r²SCAN predicts that the (110) surface of ordered CdS0.5Se0.5 [P4/mmm] (11.0 Å thick film) has a surface energy of 0.33 J/m².

r²SCAN gives the (100) surface of Mg3SSeTe [Imm2] (8.5 Å thick film) (remark: doubtful: it includes the strain energy of another functional's geometry) a surface energy of 0.47 J/m².